Formula & Space group & System & Theory & Result \\
\hline
LiPtO(AsO4) & P-1 & - & r2SCAN meta-GGA & cell volume per atom 11.1 A^3/atom \\
AlHS & R3m & - & HSE06+D3 & computed E$_{g}$^dir 4.86 eV; volumetric mass density 1.84 g/cm3; formation energy ΔE$_{cp}$ relative to the most competing phases 102 meV per atom \\
FeCoSi$_{2}$ & P2$_{1}$/m & (0 1 1) surface plane & r2SCAN meta-GGA & work function φ 4.55 eV \\
ZnIn2Te4 & I-4 & (100) surface & r2SCAN+rVV10 & γ$_{surf}$ 0.51 J m-2 \\
ScMgRhSn & F-43m & - & r2SCAN meta-GGA & formation energy -0.62 eV per atom \\
Na2CaSi4 & R-3m & - & phonons alone in r2SCAN, at 300 K & electron MFP at room temperature from r²SCAN 21.1 nm \\
KTlTe & Pnma & (112) surface & r2SCAN+rVV10 & γ$_{surf}$ 0.27 J m-2 \\
ordered Sb$_{2}$Se$_{2.5}$S$_{0.5}$ & P2$_{1}$ & - & r2SCAN+rVV10 & magnetic moment per atom 0.00 μB per atom \\
Hf3TiNi2 & Fd-3m & - & r2SCAN meta-GGA & bulk modulus B 142 GPa \\
BeGeN$_{2}$ & I-42d & temperature: 300 & HSE06 hybrid DFT & highest principal lattice thermal conductivity at room temperature from the Peierls–Boltzmann equation with the HSE06 hybrid functional 91.68 W/(m K); mean lattice contribution to the thermal conductivity at room temperature with all elements monoisotopic (Boltzmann equation, HSE06) 99.79 W/(m K); τ$_{4ph}$⁻¹/τ$_{tot}$⁻¹ for heat-carrying phonons at room temperature (HSE06, Boltzmann equation) 1.2 %; phonon mean free path at 50% cumulative lattice thermal conductivity at room temperature (BTE, HSE06) 263.4 nm; lattice contribution to the a-axis thermal conductivity at room temperature (HSE06 + BTE) 77.31 W/(m K); κ$_{lat}$ along the b axis at room temperature from the phonon Boltzmann equation in HSE06 77.31 W/(m K) \\
Li$_{2}$MgCrRe$_{2}$B$_{6}$P$_{12}$ & Cm & (0 1 0) surface plane, non-spin-polarized & r2SCAN meta-GGA & γ$_{surf}$ 2.07 J m-2 \\
BaSb$_{2}$O$_{6}$ & P-31m & temperature: 300 & r2SCAN meta-GGA & phonon thermal conductivity along the c axis at room temperature from r2SCAN Boltzmann transport calculations 3.94 W/(m K) \\